crystal	symmetry	system	functional	formation energy [eV per atom]
thallium tin telluride (Tl2SnTe5)	I4/mcm	-	r²SCAN+rVV10	-0.24
AgFeCl3	R3c	-	r2SCAN	-0.89
BaSiOTeSe	Pna2_1	-	HSE06+D3	-1.91
Mg4CdSeS4	I-4	-	r2SCAN	-1.44
Cs2Ga2GeAs4	Ibam	-	r2SCAN	-0.51
cobalt palladium sulfide (Co2PdS3)	P4_2/mmc	-	r²SCAN+rVV10	-0.47
strontium aluminum protactinium oxide (Sr2AlPaO6)	I4/m	-	PBE	-3.19
InGaSe3	Cc	-	r²SCAN+rVV10	-0.68
CsLa4Sb3SeS	R3m	-	HSE06	-1.71
platinum tin iodide (PtSnI6)	R3	-	vdW-DF2	-0.30
CoZnAl2	P42/mnm	-	PBE	-0.33
Sc3Hf2Ga3	P63/mcm	no spin	r2SCAN	-0.54